Computed values

Formula; Space group; Case; Functional; Remark; Result
Zr5Ni4Al; P4/m; -; OFR2; -; electronic density of states near the Fermi level (within about 0.4 eV) 0.773 states/eV per atom
Pd15CaTa16; I4mm; -; r2SCAN; -; "lattice parameter along the a axis 9.322 Å; c 12.31 Å"
Zn4HgSTe4; R3m; (11-20) face, 4.3 Å film; LDA; -; ionization potential 5.74 eV
Ba3SiI2; Fddd; (010) surface, 10.4 Å film; PBEsol; -; γ_surf 0.29 J m⁻²
Ir3Mg2Sb; P-3m1; -; SevenNet-0 (machine-learned potential); -; lowest ω_opt(Γ) (< 0 if imaginary) 62.90 1/cm
RuHfSc4; P4/mmm; W replacing Sc (13-fold site), 1 in 16; PBEsol; -; electronic density of states near the Fermi level (within about 0.4 eV) 1.104 states/eV per atom
Zn5Sc4Ca; P4/mmm; -; HISS; -; calculated energy gap 0.00 eV
VMo2WS8; P3m1; Sb replacing S (site 4 of 8), 1 in 24; HSE06+D3(BJ); -; "total spin moment per cell 3.875 μB; largest single-site spin moment (m_max) 1.250 μB"
MoNbSi; Pnma; (001) face, 8.0 Å film; r2SCAN; -; calculated energy gap 0.00 eV
Hg2Cd4Se3Te3; P3m1; -; PBE0; -; "calculated largest gap near EF 1.033 eV; calculated occupied-unoccupied gap 1.033 eV"
BiNa2Rb; Fm-3m; (110) face, 16.9 Å film; r2SCAN; -; electron affinity χ 2.42 eV
Zn4Ge4TeSe3; P3m1; -; r2SCAN; doubtful: the cell and its end members may not have kept one structure; mixing energy relative to ZnGeTe and ZnGeSe in the P3m1 structure 8.309 meV/atom
ScTiN; Pnma; neutral Ti vacancy, 24-atom cell; PBEsol; -; electronic density of states near the Fermi level (within about 0.4 eV) 0.809 states/eV per atom
CaO2; Pna2_1; -; PBEsol; -; mean atomic volume 12.3 Å³/atom
In2Ag3Au; P3m1; Cd replacing Ag (site 4 of 6), 1 in 24; HSE06; -; substitution energy -0.11 eV
ThCr2Si2-type Ru2BaAs2; I4/mmm; -; MS2; -; electronic density of states near the Fermi level (within about 0.4 eV) 0.397 states/eV per atom
Sn4Cu2Au; R-3m; (10-11) face, 11.2 Å film; optB88-vdW; doubtful: it includes the strain energy of another functional's geometry; γ_surf 0.79 J m⁻²
Mo4WTaP6; P1; neutral P vacancy defect (site 1 of 2), 36-atom cell; HSE06; -; electronic density of states near the Fermi level (within about 0.4 eV) 0.419 states/eV per atom
Al2Ga2AgCu3Te8; C2; -; GAM; doubtful: it includes the strain energy of another functional's geometry; formation energy from the elements -0.07 eV/atom
SrCuP; P-6m2; (11-20) surface, 10.1 Å film; r2SCAN+SOC; -; electron affinity χ 2.85 eV
In3AsS3; Cm; (010) surface, 6.1 Å film; r2SCAN; -; ionization potential 5.72 eV
Sc4C2SbTe; P-6m2; neutral Te vacancy defect, 32-atom cell, from the pure elements; MACE-MPA-0 (machine-learned potential); -; defect formation energy 1.84 eV
GaIr2U2; P4/mbm; -; PBEsol; -; formation energy from the elements -0.38 eV/atom
In5MgO8; F-43m; -; r2SCAN; -; calculated energy gap 0.00 eV
Ba3Si2GeO9; R-3m; -; AM05; doubtful: it includes the strain energy of another functional's geometry; mixing energy relative to BaSiO3 and BaGeO3 in the R-3m structure 34.14 meV/atom
Al3CuPt4; C2/m; Ga replacing Al (next to 4 Al and 8 Pt), 1 in 12; r2SCAN; -; electronic density of states near the Fermi level (within about 0.4 eV) 0.224 states/eV per atom
AlRu2La2; Immm; neutral Ru vacancy defect, 35-atom cell, from the pure elements; OFR2; doubtful: it includes the strain energy of another functional's geometry; defect formation energy 0.79 eV
La4GeTe3; Cmmm; -; HISS; -; electronic density of states near the Fermi level (within about 0.4 eV) 0.348 states/eV per atom
Al2Cu3Pt2; R3m; neutral Al vacancy defect (next to 6 Al and 6 Cu), 28-atom cell, from the pure elements; r2SCAN; -; defect formation energy 1.32 eV
HfTiS4; P21; -; SevenNet-l3i5 (machine-learned potential); without LO-TO splitting; ω_max(Γ) 366 1/cm
HgCd3Se2S2; Amm2; -; HSE06; -; calculated energy gap 1.20 eV
RhTe6Br3; R-3c; Se replacing Br, 1 in 12; PBEsol; doubtful: the moment doesn't fit the electron count, so bands are partly filled on this k-mesh; "total spin moment per cell 0.666 μB; largest single-site spin moment (m_max) 0.164 μB"